{"formula": "Y4SeS2", "sg": "R-3m", "case": "chlorine replacing sulfur, substituted fraction x = 1/8", "xc": "HSE06", "N(E) within ~0.4 eV of EF [states/eV per atom]": 0.460}
{"formula": "CdI2-type hafnium ditelluride", "case": "zinc replacing hafnium, substituted fraction x = 1/9", "xc": "HSEsol", "N(E) within ~0.4 eV of EF [states/eV per atom]": 0.250}
{"formula": "ZrAu6Ag", "sg": "C2/m", "case": "neutral missing zirconium atom, periodic cell with 32 atoms", "xc": "HSE06", "N(E) within ~0.4 eV of EF [states/eV per atom]": 0.330}
{"formula": "Ti5MnIr6", "sg": "Immm", "case": "Pd substituting for Ir (13-fold site), 1 in 12", "xc": "GGA-PBEsol", "N(E) within ~0.4 eV of EF [states/eV per atom]": 0.631, "spin polarisation near the Fermi level [%]": -4.27, "net magnetic moment of the simulation cell (spin only) [μB]": 2.754, "highest spin moment of any atom [μB]": 2.182}
{"formula": "YPt5As", "sg": "P4/mmm", "case": "phosphorus replacing arsenic, substituted fraction x = 1/4", "xc": "r²SCAN", "N(E) within ~0.4 eV of EF [states/eV per atom]": 0.250}
{"formula": "Zr4PtCu", "sg": "P4/mmm", "xc": "HSE06", "N(E) within ~0.4 eV of EF [states/eV per atom]": 0.535}
{"formula": "SrCaAuSi3", "sg": "Fmmm", "case": "neutral Ca-on-Sr antisite, 24-atom cell", "xc": "WC", "N(E) within ~0.4 eV of EF [states/eV per atom]": 0.239}
{"formula": "Ba8Bi5Te", "sg": "I-4", "case": "neutral tellurium antisite on the bismuth site (site 2 of 2), periodic cell with 28 atoms", "xc": "GGA-PBEsol", "remark": "doubtful: the average over energy may be far from the value at the Fermi level itself, and can even change the other way", "N(E) within ~0.4 eV of EF [states/eV per atom]": 0.547}
{"formula": "TaRh5Ga4", "sg": "P4/mmm", "case": "neutral tantalum antisite on the gallium site (site 1 of 2), periodic cell with 40 atoms", "xc": "HSE06", "N(E) within ~0.4 eV of EF [states/eV per atom]": 0.259}
{"formula": "Ba3Hf2VO9", "sg": "P-3m1", "case": "neutral native hafnium interstitial, periodic cell with 30 atoms", "xc": "r²SCAN", "remark": "doubtful", "N(E) within ~0.4 eV of EF [states/eV per atom]": 0.146}
{"formula": "Hf9In2Ga25", "sg": "C2/m", "case": "near pair", "xc": "HSE03", "N(E) within ~0.4 eV of EF [states/eV per atom]": 0.233}
{"formula": "TaMoSi", "sg": "Pnma", "xc": "vdW-DF2", "N(E) within ~0.4 eV of EF [states/eV per atom]": 0.720}
{"formula": "Ir5Rh", "sg": "Amm2", "xc": "LDA", "N(E) within ~0.4 eV of EF [states/eV per atom]": 1.256}
{"formula": "HfPdSn", "sg": "P6_3mc", "xc": "WC", "N(E) within ~0.4 eV of EF [states/eV per atom]": 0.248}
{"formula": "U3Au3Sn4", "sg": "I-43d", "xc": "GGA-PBEsol", "remark": "not the ground state", "N(E) within ~0.4 eV of EF [states/eV per atom]": 2.177, "spin polarisation near the Fermi level [%]": 76.65, "highest spin moment of any atom [μB]": 1.712}
{"formula": "Zn8InGa3Mg4", "sg": "P-1", "xc": "r2SCAN+D3(BJ)", "N(E) within ~0.4 eV of EF [states/eV per atom]": 0.306}
{"formula": "BaPdN", "sg": "P4_2/mmc", "case": "neutral hydrogen at an interstitial site, periodic cell with 24 atoms", "xc": "LDA", "N(E) within ~0.4 eV of EF [states/eV per atom]": 0.447}
{"formula": "NbAl17", "sg": "R3m", "xc": "LDA", "N(E) within ~0.4 eV of EF [states/eV per atom]": 0.435}
{"formula": "TaIr5", "sg": "Cmmm", "xc": "r2SCAN+SOC", "N(E) within ~0.4 eV of EF [states/eV per atom]": 0.639}
{"formula": "Sr2CaPd3Sb4", "sg": "P-4m2", "case": "neutral missing antimony atom (site 2 of 3), periodic cell with 30 atoms", "xc": "SOGGA11", "N(E) within ~0.4 eV of EF [states/eV per atom]": 0.419}
{"formula": "TiTa3Mo4", "sg": "P4/mmm", "xc": "r2SCAN+SOC", "N(E) within ~0.4 eV of EF [states/eV per atom]": 0.989}
{"formula": "Ag2Cu3Al8", "sg": "Cmmm", "case": "indium replacing silver, substituted fraction x = 1/4", "xc": "r2SCAN+D3(BJ)-ATM", "N(E) within ~0.4 eV of EF [states/eV per atom]": 0.261}
{"formula": "NbIrCo", "sg": "Cmcm", "xc": "r²SCAN", "N(E) within ~0.4 eV of EF [states/eV per atom]": 0.681}
{"formula": "Co10NiCu", "sg": "P3m1", "case": "ruthenium replacing cobalt (site 2 of 10), with 10% ruthenium", "xc": "r²SCAN", "N(E) within ~0.4 eV of EF [states/eV per atom]": 0.788, "spin polarisation near the Fermi level [%]": -52.45, "net magnetic moment of the simulation cell (spin only) [μB]": 16.71, "highest spin moment of any atom [μB]": 1.973}
{"formula": "L12 AuCu3", "sg": "Pm-3m", "case": "platinum replacing gold, substituted fraction x = 1/8", "xc": "HSE06", "N(E) within ~0.4 eV of EF [states/eV per atom]": 0.210}
{"formula": "MgInBi", "sg": "Pnma", "xc": "r²SCAN", "remark": "doubtful", "N(E) within ~0.4 eV of EF [states/eV per atom]": 0.212}
{"formula": "Mo3Ir2Cu3", "sg": "R32", "case": "neutral missing iridium atom, periodic cell with 32 atoms", "xc": "r²SCAN", "N(E) within ~0.4 eV of EF [states/eV per atom]": 0.692}
{"formula": "BaAg2IrF8", "sg": "P2/m", "case": "neutral copper at an interstitial site, periodic cell with 36 atoms", "xc": "r2SCAN+D3(BJ)-ATM", "remark": "doubtful: the average over energy may be far from the value at the Fermi level itself, and can even change the other way", "N(E) within ~0.4 eV of EF [states/eV per atom]": 0.307}
{"formula": "Sc4Ir2PdZn", "sg": "R-3m", "case": "neutral palladium antisite on the zinc site, periodic cell with 32 atoms", "xc": "r²SCAN", "N(E) within ~0.4 eV of EF [states/eV per atom]": 0.492}
{"formula": "HfZr3Sb2As2", "sg": "P3m1", "case": "neutral hafnium antisite on the antimony site (next to 3 Hf and 3 Zr), periodic cell with 32 atoms", "xc": "r²SCAN", "N(E) within ~0.4 eV of EF [states/eV per atom]": 0.495}
{"formula": "Ti3Ru2Sn3", "sg": "P-62m", "xc": "v2-sregTM", "N(E) within ~0.4 eV of EF [states/eV per atom]": 0.573}
{"formula": "Sc4BiSe3", "sg": "Pmmm", "case": "neutral H interstitial, 32-atom cell", "xc": "GGA-PBEsol", "N(E) within ~0.4 eV of EF [states/eV per atom]": 0.554}